When the etch step (*N)2(*NH)Ge(NH2) + HF(g) + H2O(g) → (*N)2(*NH)GeF + H2O(g) + NH3(g) (HF replacing NH2, with H2O as the proton's relay; Ge in place of the reacting Si atom) on β-phase Si3N4 (0001) surface functionalized with NH2 at 6.0 groups/nm² and NH at 6.0 groups/nm² (lateral cell size: 1.50 nm²) is calculated with HSE06-D3(BJ)//r2SCAN+rVV10 with a CCSD(T) cluster correction (remark: r2SCAN+rVV10 missed its lab check on barriers), the E_act (adsorbed reactants → TS) is 1.12 eV. When the etch step (*Si)(*SiH)2SiBr + HBr(g) → (*SiH)2SiBr2 + *SiH (HBr breaking the Si-Si back bond) on H-terminated Si(110) (one H per surface Si atom) (lateral cell size: 1.25 nm²) is calculated with HSE06-D3(BJ)//r2SCAN+rVV10 with a ωB97M-V cluster correction (remark: r2SCAN+rVV10 missed its lab check on barriers), the E_act (adsorbed reactants → TS) is 2.48 eV, the transition-state energy relative to the separated reactants is 2.27 eV and the activation energy of the reverse reaction is 2.76 eV. We ran HSE06-D3(BJ)//r2SCAN+rVV10 on the reaction O-H* + Al2Me6 → O-Al2Me5* + CH4 (first ligand exchange) on hydroxylated α-Al2O3(0001) with 15.3 bridging OH per nm² (computational cell spanning 1.37 nm^2) (remark: r2SCAN+rVV10 missed its lab check on barriers; a lower path may exist) and found that its E_act (adsorbed reactants → TS) is 0.86 eV, its transition-state energy relative to the separated reactants is -0.39 eV, its reverse energy barrier from the product state before desorption is 2.26 eV and its overall barrier for reaction and desorption, taken as the largest uphill energy difference from any earlier to any later state is 0.86 eV. When the reaction WF5* → WF4* + F* (further dissociation; following WF6 → WF5* + F*; the grafted W is bonded to two O of the surface) on clean monoclinic ZrO2(-111) (1.33 nm² simulation cell) is calculated with RPBE//r2SCAN+rVV10 (remark: not checked against measurements), the E_act is 0.61 eV and the reverse reaction barrier is 0.68 eV.